Simulation summary

Within PBE+D3(BJ), β-GaS in P63/mmc (-0.75% biaxial strain in the (0001) plane) is found to have an energy relative to the unstrained structure of 1.215 meV per atom and an average in-plane stress (tensile positive) of -1.034 GPa.
TiSn3O8 in Immm (-1.5% uniaxial strain along [100]) was studied in PET-MAD-S 1.6 (machine-learned potential), where its energy relative to the unstrained structure equals 2.799 meV per atom and its stress along the uniaxial loading direction (positive for tension) equals -5.102 GPa.
Hf1 Pt2 Se6 in P-3m1, #164 (+1% uniaxial strain parallel to [1-100]) was studied in rSCAN, where its density of states within about 0.2 eV of the Fermi energy equals 0.104 states/eV per atom.
Within PBE, Ge1 Mn1 Rh1 in Ima2, #46 is found to have a maximum spin magnetic moment on a single atom of 3.620 μB.
ScV3ZnO8 in Cc was studied in r2SCAN, where its maximum spin magnetic moment on a single atom equals 1.700 μB.
Al5 N6 Y1 in R32, #155 (lattice fixed to that of ScAl5N6) was studied in PBE0, where its theoretical E_g (direct) equals 4.514 eV.
Within r2SCAN, In1 O6 Sc1 Zn3 in R3m, #160 is found to have a cell length a of 3.390 Å, a unit-cell edge length c of 41.65 Å, a volumetric mass density of 5.430 g/cm3, a ⟨d_NN⟩ of 1.993 Å, a minimum distance from Zn to its nearest neighbors of 1.938 Å and a longest Zn–X distance (X = first-shell neighbor) of 2.045 Å.
Within PBEsol, Fe1 Pd1 in R-3m, #166 (spin-unpolarized) is found to have a cell length a of 2.610 Å, a unit-cell edge length c of 12.56 Å, a volumetric mass density of 10.91 g/cm3 and a ⟨d_NN⟩ of 2.579 Å.